{"compound": "La3N6NdO5Si4", "space_group": "#198", "method": "DFT-HSE06", "remark": "4f levels left out", "computed E_g (direct) [eV]": 4.84}
{"compound": "Ge2LuY", "space_group": "#38", "method": "DFT-r2SCAN", "V/N [A^3/atom]": 21.9}